Calculated properties

At the r2SCAN level, neutral potassium on the rubidium site (site 1 of 3) in Rb$_{3}$KAg$_{2}$P$_{2}$ (Pm, no. 6) (32 atoms per supercell, pure elements as reference) shows a defect formation energy of -0.04 eV.
At the PBEsol level, the neutral Bi vacancy (V_Bi) (site 1 of 3) in monoclinic Au2 Bi4 Rh1 (C2/m, #12) (28-atom simulation cell, with respect to the elemental phases) shows a defect formation energy of 1.55 eV.
According to HSE06, the neutral Sr vacancy (V_Sr) in hexagonal Ag2 Mg3 Sr1 (P6/mmm, #191) (36-atom simulation cell, with respect to the elemental phases) (remark: doubtful: it includes the strain energy of another functional's geometry) has a defect formation energy of 2.55 eV.
According to HSE06, a neutral Rh vacancy in ScRh3B4 (P63/m) (32-atom cell, from the pure elements) (remark: doubtful: it includes the strain energy of another functional's geometry) has a defect formation energy of 4.18 eV.